{"compound": "InAl4Sb5", "space_group": "Imm2, orthorhombic", "method": "r2SCAN+rVV10", "formation energy [eV per atom]": -0.2}
{"compound": "W7Re2B4C7", "space_group": "Pmm2", "method": "r²SCAN", "formation energy [eV per atom]": -0.2}